Simulation summary

formula; symmetry; measured; functional; B0 [GPa]
tetragonal ZrTe₂O₆; P4₁2₁2; -; DFT (r2SCAN); 31
In8W7Se14S8; P-6; -; DFT (r2SCAN); 25
Ge3Sb2O9; P63/m; -; DFT (r2SCAN); 35
NaLi2Ni2O4; C2/m; -; r2SCAN+U; 72
trigonal thorium ditelluride; P3̄m1; -; r2SCAN+U+rVV10; 22
monoclinic W₂NbSe₂S₃Cl; Pm; -; r2SCAN+rVV10; 54
rhombohedral Ce₃La₆N₁₀; R3̄m; -; DFT (r2SCAN); 129
rhombohedral Re₃WZr₂; R3̄m; -; DFT (r2SCAN); 254
tetragonal Al₃Ga₂Rh₄; I4/mmm; -; DFT (r2SCAN); 188
triclinic TiAl₂Li₂Si₃O₁₂; P1; -; DFT (r2SCAN); 130
tetragonal AlCu₃; I4/mmm; -; DFT (r2SCAN); 152
tetragonal NiBF₅; P4/n; -; r2SCAN+U; 49
tetragonal NiCuO₂; I4₁/amd; -; DFT (r2SCAN); 188
cubic Ag₇Pt; Fm3̄m; -; DFT (r2SCAN); 121
LaFe2AsN; Cmcm; -; DFT (r2SCAN); 123
CaCO3; R3m; CaCO3 (calcite, R-3c): bulk modulus 73.2 GPa; DFT (r2SCAN); 67
orthorhombic RuPtO₄; Cmmm; -; DFT (r2SCAN); 261
trigonal PtY₆Te₅; P3̄m1; -; r2SCAN+D4; 64
rhombohedral Al₅LiSb₅I; R3m; -; r2SCAN+rVV10; 46
cubic Sc₅Se₆S₂; P4₃32; -; r2SCAN+rVV10; 49
monoclinic V₁₆Zn₇EuO₄₈; C2/m; -; DFT (r2SCAN); 68
wolframite-type ScNbO4; P2/c; -; DFT (r2SCAN); 180
orthorhombic Hg₂Ra₉Se₉; Cmcm; -; r2SCAN+rVV10; 36
TiCoGa5; I4/mmm; -; DFT (r2SCAN); 114